CoGe (Pm3̄m, cubic), (110) slab
functional: r2SCAN
r²SCAN adsorption energy of O: 0.30 eV
r²SCAN adsorption energy of N: 0.57 eV
r²SCAN adsorption energy difference ΔE_N* − ΔE_O*: 0.271 eV